Computed values

Within r2SCAN meta-GGA, a Zn atom (neighbours O at 1.86, 1.88 and 1.89 Å; nearest metal Zn at 3.09 Å; 2.22 Å from the defect) at an O vacancy (charge +2; the missing O was bonded to 1 Ga and 2 Zn; nearest metals Zn at 2.2 Å, Zn at 2.4 Å, Ga at 2.5 Å, Ga at 2.7 Å and Ga at 2.7 Å) in melt-quenched amorphous InGaZnO4 (quench rate 270 K/ps) (remark: not checked against measurements; a learned potential made the glass; includes a lasting rearrangement of the glass; without the cell's charged background, about 0.2 eV higher per unit of positive charge; with the core hole its sign may differ) is found to have an initial-state Zn 1s binding-energy shift (relative to its element's mean in the defect-free film) of 0.50 eV and an initial-state Zn 1s binding-energy shift (relative to the same atom without the defect) of 1.03 eV.